{"formula": "the product complex of the gas-phase reaction Hf(CH3)2Cp2 + Si(OH)3(Si(OH)3) → Hf(Si(OH)3)(CH3)Cp2 + Si(OH)3(CH3)", "case": "singlet; second reactant: a molecular model of an oxygen vacancy, which is an Si-Si bond; surface modeled: silica", "xc": "PW6B95-D3(BJ)//ωB97X-D3(BJ)", "remark": "not checked against measurements", "enthalpy at 298 K relative to the separated reactants [kJ/mol]": -100.6}
{"formula": "the reactant complex of the gas-phase abstraction Rh(EtCp)(CO)2 + F → Rh(cyclo[C(CHCH3)CHCHCHCH])(CO)2 + HF", "case": "doublet", "xc": "PBE0-D3(BJ)//ωB97X-D3(BJ)", "remark": "not checked against measurements", "enthalpy at 298 K relative to the separated reactants [kJ/mol]": -180.7}
{"formula": "initial complex formed between MoOCl4 and SiHCl in the gas phase en route to the insertion product MoO(SiHCl2)Cl3", "case": "singlet", "xc": "ωB97M-V//ωB97X-D3(BJ)", "remark": "not checked against measurements", "enthalpy at 298 K relative to the separated reactants [kJ/mol]": -78.3}
{"formula": "post-reaction complex for the gas-phase ligand metathesis WH3F3 + SiH4 → WH4F2 + SiH3F", "case": "singlet", "xc": "PW6B95-D3(BJ)//ωB97X-D3(BJ)", "remark": "not checked against measurements", "enthalpy at 298 K relative to the separated reactants [kJ/mol]": -2.2}
{"formula": "reactant complex of the gas-phase abstraction Rh(Me-amd)(CO)2 + CH3 → Rh(CH3NC(CH2)NCH3)(CO)2 + CH4", "case": "doublet; Me-amd: N,N'-dimethylacetamidinate", "xc": "PBE0-D3(BJ)//ωB97X-D3(BJ)", "remark": "not checked against measurements", "enthalpy at 298 K relative to the separated reactants [kJ/mol]": -7.0}
{"formula": "reactant complex of the gas-phase ligand exchange NiCp(NO) + AlH3 → NiH(NO) + AlH2Cp", "case": "singlet", "xc": "PW6B95-D3(BJ)//ωB97X-D3(BJ)", "remark": "not checked against measurements; spin-contaminated", "enthalpy at 298 K relative to the separated reactants [kJ/mol]": -29.3}
{"formula": "encounter complex in the gas-phase protolytic reaction of Nb(OH)2Cl3 with H2O yielding Nb(OH)3Cl2 and HCl", "case": "singlet", "xc": "PBE0-D3(BJ)//ωB97X-D3(BJ)", "remark": "not checked against measurements", "enthalpy at 298 K relative to the separated reactants [kJ/mol]": -59.1}
{"formula": "post-reaction complex for the gas-phase ligand metathesis GeCl2(CH3)2 + Al(CH3)3 → GeCl(CH3)3 + Al(CH3)2Cl", "case": "singlet", "xc": "PW6B95-D3(BJ)//ωB97X-D3(BJ)", "remark": "not checked against measurements", "enthalpy at 298 K relative to the separated reactants [kJ/mol]": -141.1}
{"formula": "an intermediate of the gas-phase oxidative addition Rh(Me-amd)(CO) + H2S → RhH(Me-amd)(SH)(CO)", "case": "singlet, with both the old and the new bonds; Me-amd: N,N'-dimethylacetamidinate", "xc": "ωB97M-V//ωB97X-D3(BJ)", "remark": "not checked against measurements", "enthalpy at 298 K relative to the separated reactants [kJ/mol]": -96.6}
{"formula": "post-reaction complex for the gas-phase ligand metathesis Sn(CH3)4 + AlCl3 → Sn(CH3)3Cl + Al(CH3)Cl2", "case": "singlet", "xc": "ωB97M-V//ωB97X-D3(BJ)", "remark": "not checked against measurements", "enthalpy at 298 K relative to the separated reactants [kJ/mol]": -69.0}
{"formula": "reactant-complex minimum on the gas-phase potential energy surface for the protolysis MoI4 + (CH3)2NNH2 → Mo(CH3N(CH3)NH)I3 + HI", "case": "triplet", "xc": "r²SCAN-D4//ωB97X-D3(BJ)", "remark": "not checked against measurements", "enthalpy at 298 K relative to the separated reactants [kJ/mol]": -68.5}
{"formula": "product complex of the gas-phase reaction Zr(N(CH3)2)4 + C6H5OH → Zr(OC6H5)(N(CH3)2)3 + HN(CH3)2", "case": "singlet; second reactant: a molecular model of a phenolic hydroxyl; surface modeled: an oxidised carbon mask, or a resist", "xc": "PW6B95-D3(BJ)//ωB97X-D3(BJ)", "remark": "not checked against measurements", "enthalpy at 298 K relative to the separated reactants [kJ/mol]": -148.9}